formula  space group  case  theory  remark  isotropic ¹¹⁹Sn hyperfine coupling constant A$_{iso}$ [MHz]  anisotropic ¹¹⁹Sn hyperfine coupling constant b (A∥ = a + 2b) [MHz]
rutile stannic oxide  P4$_{2}$/mnm  point defect Rh$_{\mathrm{Sn}}$, charge 0, spin 1/2, about D2h symmetry, nucleus: Sn with 6 O at 2.06 to 2.07 Å, 5.87 Å from the atom with the most spin, mean of 4 alike  r²SCAN on HSE06 geometries  the isotropic part lacks core polarization  2.92  -0.06